formula; symmetry; case; functional; polarization extinction ratio (PER) of the wire grid at 262 nm [dB]; wire-grid transmission for the passed polarisation at 262 nm [%]
NiTiTeO6; P42nm; gap: HSE06, wavelength: 262, period: 106, width: 32, height: 158; Meep, on r2SCAN+U with the gap of HSE06; 13.5; 61